First-principles data

Ni7IrPt4 [P-3m1], 193Ir Mössbauer spectrum; r2SCAN; electric quadrupole splitting at the iridium nucleus: 1.39 mm/s; iridium electric field gradient (V<sub>zz</sub>): 9.03 ×10²¹ V/m²; iridium electric field gradient (EFG) asymmetry parameter: 0.00
Fe<sub>2</sub>IrNi<sub>5</sub> [#55], Mössbauer signal from 193Ir nuclei; r2SCAN; electric quadrupole splitting at the iridium nucleus: 0.73 mm/s; iridium electric field gradient (V<sub>zz</sub>): 4.22 ×10²¹ V/m²; iridium electric field gradient (EFG) asymmetry parameter: 0.87
Au<sub>2</sub>Ga<sub>2</sub>ScZn<sub>2</sub> [#166], Mössbauer signal from 197Au nuclei; r2SCAN; electric quadrupole splitting at the gold nucleus: 0.97 mm/s; gold electric field gradient (V<sub>zz</sub>): 9.11 ×10²¹ V/m²; gold electric field gradient (EFG) asymmetry parameter: 0.00
IrLa<sub>3</sub>S<sub>2</sub> [#139], Mössbauer signal from 193Ir nuclei; r2SCAN+rVV10; electric quadrupole splitting at the iridium nucleus: 6.11 mm/s; iridium electric field gradient (V<sub>zz</sub>): 39.6 ×10²¹ V/m²; iridium electric field gradient (EFG) asymmetry parameter: 0.00
IrBiP [P21/c], 193Ir Mössbauer spectrum; r2SCAN; electric quadrupole splitting at the iridium nucleus: 1.87 mm/s; iridium electric field gradient (V<sub>zz</sub>): 11.5 ×10²¹ V/m²; iridium electric field gradient (EFG) asymmetry parameter: 0.58
AuI<sub>5</sub>Np [#15], Mössbauer signal from 197Au nuclei; r2SCAN+rVV10; electric quadrupole splitting at the gold nucleus: 3.45 mm/s; gold electric field gradient (V<sub>zz</sub>): 31.0 ×10²¹ V/m²; gold electric field gradient (EFG) asymmetry parameter: 0.55
Ir<sub>2</sub>RhZr<sub>4</sub> [#166], Mössbauer signal from 193Ir nuclei; r2SCAN; electric quadrupole splitting at the iridium nucleus: 0.42 mm/s; iridium electric field gradient (V<sub>zz</sub>): 2.72 ×10²¹ V/m²; iridium electric field gradient (EFG) asymmetry parameter: 0.00
Mn2AuI8 [C2/m], 197Au Mössbauer spectrum; r2SCAN+rVV10; electric quadrupole splitting at the gold nucleus: 1.24 mm/s; gold electric field gradient (V<sub>zz</sub>): 11.6 ×10²¹ V/m²; gold electric field gradient (EFG) asymmetry parameter: 0.11
Gd3AuO6 [P-1], 197Au Mössbauer spectrum; r2SCAN; electric quadrupole splitting at the gold nucleus: 1.46 mm/s; gold electric field gradient (V<sub>zz</sub>): 13.3 ×10²¹ V/m²; gold electric field gradient (EFG) asymmetry parameter: 0.48
Y3IrPt2Sn3 [P-62m], 193Ir Mössbauer spectrum; r2SCAN; electric quadrupole splitting at the iridium nucleus: 0.54 mm/s; iridium electric field gradient (V<sub>zz</sub>): 3.49 ×10²¹ V/m²; iridium electric field gradient (EFG) asymmetry parameter: 0.00
GaIr<sub>2</sub>MgSc<sub>4</sub> [#166], Mössbauer signal from 193Ir nuclei; r2SCAN; electric quadrupole splitting at the iridium nucleus: -0.18 mm/s; iridium electric field gradient (V<sub>zz</sub>): -1.15 ×10²¹ V/m²; iridium electric field gradient (EFG) asymmetry parameter: 0.00
AgAu<sub>2</sub>BaZn [#119], Mössbauer signal from 197Au nuclei; r2SCAN; electric quadrupole splitting at the gold nucleus: -1.98 mm/s; gold electric field gradient (V<sub>zz</sub>): -18.5 ×10²¹ V/m²; gold electric field gradient (EFG) asymmetry parameter: 0.23
AuTi<sub>5</sub>Zn<sub>6</sub> [#71], Mössbauer signal from 197Au nuclei; r2SCAN; electric quadrupole splitting at the gold nucleus: 1.39 mm/s; gold electric field gradient (V<sub>zz</sub>): 12.8 ×10²¹ V/m²; gold electric field gradient (EFG) asymmetry parameter: 0.36
AlAuSrZn<sub>2</sub> [#107], Mössbauer signal from 197Au nuclei; r2SCAN; electric quadrupole splitting at the gold nucleus: -0.69 mm/s; gold electric field gradient (V<sub>zz</sub>): -6.51 ×10²¹ V/m²; gold electric field gradient (EFG) asymmetry parameter: 0.00
AuNi<sub>5</sub>Pt<sub>4</sub> [#123], Mössbauer signal from 197Au nuclei; r2SCAN; electric quadrupole splitting at the gold nucleus: 0.72 mm/s; gold electric field gradient (V<sub>zz</sub>): 6.83 ×10²¹ V/m²; gold electric field gradient (EFG) asymmetry parameter: 0.00
Cu<sub>2</sub>IrZn [#123], Mössbauer signal from 193Ir nuclei; r2SCAN; electric quadrupole splitting at the iridium nucleus: -0.99 mm/s; iridium electric field gradient (V<sub>zz</sub>): -6.44 ×10²¹ V/m²; iridium electric field gradient (EFG) asymmetry parameter: 0.00
CrSnIrO6 [P42nm], 193Ir Mössbauer spectrum; r2SCAN; electric quadrupole splitting at the iridium nucleus: 3.47 mm/s; iridium electric field gradient (V<sub>zz</sub>): 22.1 ×10²¹ V/m²; iridium electric field gradient (EFG) asymmetry parameter: 0.32
Ca3IrGe3 [Cmcm], 193Ir Mössbauer spectrum; r2SCAN; electric quadrupole splitting at the iridium nucleus: 2.95 mm/s; iridium electric field gradient (V<sub>zz</sub>): 17.6 ×10²¹ V/m²; iridium electric field gradient (EFG) asymmetry parameter: 0.73
AgAuBr<sub>4</sub> [#15], Mössbauer signal from 197Au nuclei; r2SCAN+rVV10; electric quadrupole splitting at the gold nucleus: -0.07 mm/s; gold electric field gradient (V<sub>zz</sub>): -0.59 ×10²¹ V/m²; gold electric field gradient (EFG) asymmetry parameter: 0.84
AgAuTi<sub>4</sub> [#123], Mössbauer signal from 197Au nuclei; r2SCAN; electric quadrupole splitting at the gold nucleus: -1.79 mm/s; gold electric field gradient (V<sub>zz</sub>): -16.8 ×10²¹ V/m²; gold electric field gradient (EFG) asymmetry parameter: 0.00
Ir<sub>3</sub>Rh<sub>3</sub>V<sub>2</sub> [#187], Mössbauer signal from 193Ir nuclei; r2SCAN; electric quadrupole splitting at the iridium nucleus: 1.00 mm/s; iridium electric field gradient (V<sub>zz</sub>): 6.47 ×10²¹ V/m²; iridium electric field gradient (EFG) asymmetry parameter: 0.05
AuHK [#12], Mössbauer signal from 197Au nuclei; r2SCAN; electric quadrupole splitting at the gold nucleus: -9.62 mm/s; gold electric field gradient (V<sub>zz</sub>): -90.7 ×10²¹ V/m²; gold electric field gradient (EFG) asymmetry parameter: 0.04
AuPdY<sub>2</sub> [#123], Mössbauer signal from 197Au nuclei; r2SCAN; electric quadrupole splitting at the gold nucleus: -0.11 mm/s
IrSi<sub>2</sub>Zr [#63], Mössbauer signal from 193Ir nuclei; r2SCAN; electric quadrupole splitting at the iridium nucleus: 2.81 mm/s; iridium electric field gradient (V<sub>zz</sub>): 16.8 ×10²¹ V/m²; iridium electric field gradient (EFG) asymmetry parameter: 0.74
AuBa<sub>2</sub>Ga [#11], Mössbauer signal from 197Au nuclei; r2SCAN; electric quadrupole splitting at the gold nucleus: -4.42 mm/s; gold electric field gradient (V<sub>zz</sub>): -41.5 ×10²¹ V/m²; gold electric field gradient (EFG) asymmetry parameter: 0.16
CeIrSb [Pnma], 193Ir Mössbauer spectrum; r2SCAN; electric quadrupole splitting at the iridium nucleus: 1.99 mm/s; iridium electric field gradient (V<sub>zz</sub>): 12.4 ×10²¹ V/m²
L12 Au<sub>3</sub>Pd, Mössbauer signal from 197Au nuclei; r2SCAN; electric quadrupole splitting at the gold nucleus: 0.33 mm/s; gold electric field gradient (V<sub>zz</sub>): 3.10 ×10²¹ V/m²; gold electric field gradient (EFG) asymmetry parameter: 0.00
FeIr [I41/amd], 193Ir Mössbauer spectrum; r2SCAN; electric quadrupole splitting at the iridium nucleus: -1.06 mm/s; iridium electric field gradient (V<sub>zz</sub>): -6.57 ×10²¹ V/m²; iridium electric field gradient (EFG) asymmetry parameter: 0.55
Au<sub>2</sub>MgMn [#123], Mössbauer signal from 197Au nuclei; r2SCAN; electric quadrupole splitting at the gold nucleus: -0.02 mm/s
IrNbRhTi [#119], Mössbauer signal from 193Ir nuclei; r2SCAN; electric quadrupole splitting at the iridium nucleus: 0.11 mm/s; iridium electric field gradient (V<sub>zz</sub>): 0.68 ×10²¹ V/m²; iridium electric field gradient (EFG) asymmetry parameter: 0.00
Ir<sub>2</sub>RhTa [#123], Mössbauer signal from 193Ir nuclei; r2SCAN; electric quadrupole splitting at the iridium nucleus: 0.73 mm/s; iridium electric field gradient (V<sub>zz</sub>): 4.47 ×10²¹ V/m²; iridium electric field gradient (EFG) asymmetry parameter: 0.63
VMoIr2 [P4/mmm], 193Ir Mössbauer spectrum; r2SCAN; electric quadrupole splitting at the iridium nucleus: 0.83 mm/s; iridium electric field gradient (V<sub>zz</sub>): 5.10 ×10²¹ V/m²; iridium electric field gradient (EFG) asymmetry parameter: 0.62